DFT results

- Ga5AlP6 (C222), -1.2% biaxial strain in the (001) plane: r²SCAN ε<sub>s</sub> 11.0
- Ru3IrO8 (P2/m): PBE N(E) within ~0.4 eV of E<sub>F</sub> 0.607 states/eV per atom
- ordered In<sub>0.5</sub>Ga<sub>0.5</sub>S (P-6m2, #187), -1.5% [0001] uniaxial strain: HSE06@PBE calculated lowest direct bandgap 1.710 eV
- GeBi<sub>2</sub>Sb<sub>2</sub>Te<sub>7</sub> (P3m1, #156): PBEsol (remark: doubtful: the gap is so narrow that the bands may be inverted) hole effective mass (harmonic mean over directions) 0.071 mₑ
- LaBiRu2O6 (P4/mmm): PET-OMat-S (machine-learned potential) cell volume per atom 12.6 Å³ per atom
- HfMnB (P-62m): PBE N(E) within ~0.2 eV of E<sub>F</sub> 0.606 states/eV per atom, electron spin polarization in an energy window around E<sub>F</sub> -23.94 %, maximum atom-resolved spin moment 1.569 μ_B
- FeCo<sub>2</sub>Ni (P4/mmm, #123), (001) plane strained biaxially by +2.4%: SevenNet-0 (machine-learned potential) cell volume per atom 10.4 Å³ per atom
- B1 tantalum(IV) carbide: PBE N(E) within ~0.2 eV of E<sub>F</sub> 0.320 states/eV per atom, average Fermi velocity 9.473 10⁵ m/s, energy relative to the P-62m phase -492.9 meV per atom, isotropic shear modulus μ (Hill approximation) 220.5 GPa, Hill-averaged Young's modulus 540.8 GPa [experiment: shear modulus = 220 GPa (B1, 300 K), Young's modulus = 560 GPa]
- K<sub>4</sub>ZnPAs (R3m, #160): r²SCAN calculated lowest direct bandgap 1.283 eV
- HfZrO4 (P-4m2), +4.5% shear strain between [001] and [110]: PBEsol energy relative to the unstrained structure 2.126 meV per atom, shear stress τ 1.410 GPa
- GeBi2Te4, sheet, -1% uniaxial strain along a shortest lattice vector: r²SCAN effective mass of electrons 0.12 mₑ
- SrPbTi2O6 (Pmm2): PBE cell volume per atom 13.9 Å³ per atom
- YAlN2 (P3m1): PBEsol hole effective mass (harmonic mean over directions) 1.918 mₑ, isotropic shear modulus μ (Hill approximation) 42.49 GPa, Hill-averaged Young's modulus 115.6 GPa, C<sub>11</sub> 199.9 GPa, C<sub>12</sub> 92.66 GPa
- SnWO5 (Pmn21), -1% biaxial strain in the (001) plane: PBE effective mass of electrons 0.62 mₑ
- Ba<sub>2</sub>HfZrO<sub>6</sub> (P4/mmm, #123): LAK (remark: doubtful: it includes the strain energy of another functional's geometry) formation enthalpy -3.68 eV per atom
- YGaAl2N4 (P3m1), on the lattice of InGaAl2N4: PBE frequency of the lowest Γ-point optical mode (negative values denote imaginary frequencies) 63.49 cm-1, mean clamped-ion dielectric constant 5.903, polarization-averaged long-wavelength refractive index 2.429, birefringence (n<sub>e</sub> − n<sub>o</sub>) -0.099
- Co<sub>2</sub>RhO<sub>4</sub> (Cm, #8): r²SCAN maximum atom-resolved spin moment 2.690 μ_B
- Cd<sub>2</sub>Be<sub>2</sub>S<sub>3</sub>Te (P3m1, #156): PBE density ρ 4.388 g/cm^3, average nearest-neighbour interatomic distance 2.300 Å, a 3.905 Å, c 13.37 Å, Be-site bond length averaged over the 4 nearest neighbours 2.271 Å
- BAlAsSb (R3m, #160): SevenNet-l3i5 (machine-learned potential) formation enthalpy 0.04 eV per atom
- Rb<sub>2</sub>Se<sub>5</sub> (P2<sub>1</sub>2<sub>1</sub>2<sub>1</sub>, #19): PBE hole effective mass (harmonic mean over directions) 1.482 mₑ
- HfTiCN (R3m): r²SCAN formation enthalpy -1.57 eV per atom
- ordered Hf<sub>0.25</sub>Zr<sub>0.75</sub>S<sub>2</sub> (P-4m2, #115), under 3 GPa: PBEsol cell volume per atom 19.4 Å³ per atom
- BaCa<sub>2</sub>F<sub>6</sub> (P-3m1, #164), P3m1-ordered, unlike-pair fraction 17%: PBEsol+D3 calculated E<sub>gap</sub> 6.54 eV
- PdNi3F8 (R-3): PBE+U calculated lowest unoccupied minus highest occupied band energy on the Brillouin-zone sampling grid (can exceed the band gap, 0 if smaller than 0.1 eV) 1.43 eV